Calculated properties

L12 ZrAl$_{3}$
functional: optB88-vdW
electronic DOS in a window of about ±0.2 eV centered on the Fermi energy: 0.468 states/eV per atom
⟨v$_{F}$⟩: 6.976 10⁵ m/s